First-principles data

| Formula | Symmetry | System | Functional | Remark | Result |
|---|---|---|---|---|---|
| alpha-Al2O3 | R-3c | F on O's site next to interstitial H, charge 0 | r2SCAN meta-GGA | such values missed their lab check, which had only other elements | initial-state Al 2p core-level shift ΔEB with respect to the perfect crystal for the atom at 4.7 Å from the defect centre -0.18 eV |
| wurtzite AlN | P63mc | Si on Al's site next to a vacancy of Al, charge -2 | r2SCAN meta-GGA | such values missed their lab check, which had only other elements | initial-state ΔEB(Al 2p) w.r.t. perfect crystal (one atom at r = 4.1 Å from defect center, higher-valued of 2 site types at this r) -0.45 eV; initial-state Al 2p core-level shift ΔEB with respect to the perfect crystal for the atom at 4.6 Å from the defect centre -1.36 eV |